Computed values

Calculations on Sr3Zn3CdIn2Ga6 (C2) with DFT-PBEsol yield an E_form of -0.37 eV atom⁻¹. With r2SCAN+SOC, we obtain for a silver substitutional on molybdenum (Ag_Mo) in MoTaN (#129) (x_Ag = 12.5%) an electronic density of states near the Fermi level (within about 0.4 eV) of 0.360 states/eV per atom. With WC, we obtain for a (11-20) slab of LiN3 (#166) (9.7 Å slab) a calculated bandgap energy of 3.50 eV. With DFT-HSE06, we obtain for a (1 0 0) slab of Ta4N5 (#87) (3.4 Å slab) a calculated bandgap energy of 0.00 eV. Calculations on Ni3W2MoP3 (#38) with BEEF-vdW yield a cell volume per atom of 12.4 Å^3/atom. Calculations on a vanadium substitutional on ruthenium in CsCl-type RuSi (#221) (1 out of 16) with r2SCAN+SOC (remark: doubtful: it includes the strain energy of another functional's geometry) yield a substitution energy E_sub of 1.24 eV. Calculations on the (110) surface of CsInBr3 (Fm-3m) (16.1 Å film) with PET-OMat-S (machine-learned potential) yield an E_surf of 0.08 J/m^2. With DFT-HSE06, we obtain for a neutral copper vacancy defect (v_Cu) in CuAg2SiS4 (#82) (32-atom supercell, referenced to the pure elements) (remark: doubtful: it includes the strain energy of another functional's geometry) a formation energy of 2.05 eV. Calculations on a (10-10) slab of PtPdSb2 (#164) (3.6 Å slab) with DFT-r2SCAN yield an electronic density of states near the Fermi level (within about 0.2 eV) of 0.855 states/eV per atom. With DFT (LDA), we obtain for a two-dimensional crystal of MnGeCl4 (#12) (2 ML) a CBM depth below vacuum of 4.80 eV. With r2SCAN+SOC, we obtain for Al4Nb2La (#139) an electronic density of states near the Fermi level (within about 0.4 eV) of 0.678 states/eV per atom. Calculations on a neutral iridium vacancy defect (v_Ir) (13-fold site) in Ir2Cr (#189) (27-atom cell, Cr-rich growth conditions) with optPBE-vdW (remark: doubtful: it includes the strain energy of another functional's geometry) yield a formation energy of 1.91 eV. With LAK, we obtain for Ir6ZrHfB (#216) an electronic density of states near the Fermi level (within about 0.4 eV) of 0.341 states/eV per atom. Calculations on a silicon substitutional on arsenic (Si_As) in SrLi4As2 (#166) (1 out of 14) with optB88-vdW (remark: doubtful: it includes the strain energy of another functional's geometry) yield a substitution energy E_sub of 2.64 eV. With RS-DDH, we obtain for a neutral bromine vacancy defect (v_Br) in BeCsBr3 (#160) (supercell of 35 atoms) (remark: doubtful) a calculated largest energy gap near the Fermi level of 3.781 eV. With DFT-HSE06, we obtain for CuBa2Si2O7 (#113) an E_form of -2.70 eV atom⁻¹.